First-principles data

According to optB88-vdW//rev-vdW-DF2, the reaction Ru(cod)(CO)3* + O* → Ru(cod)(CO)2* + CO2* on Ru(0001) (cod: 1,5-cyclooctadiene) (remark: this method puts whole depositions too far uphill; a ligand is bound by another atom than usual) has a surface reaction energy ΔE, each adsorbate in its own cell of 1.01 eV.

At the rev-vdW-DF2 level, NH_ads → H_ads + N_ads on the (111) surface of molybdenum (remark: not checked against measurements) shows a surface reaction energy ΔE, each adsorbate in its own cell of -0.36 eV.

According to r²SCAN+rVV10//rev-vdW-DF2, the reaction Rh(acac)(CO)2* → Rh(acac)(CO)* + CO* on Rh(111) (acac: acetylacetonate) (remark: this method puts whole depositions too far uphill; the slab's lower magnetic state isn't used) has a surface reaction energy ΔE, each adsorbate in its own cell of -0.10 eV.